Simulation summary

B<sub>4</sub>InN<sub>5</sub> in No. 44 by LDA -> theoretical energy band gap 1.80 eV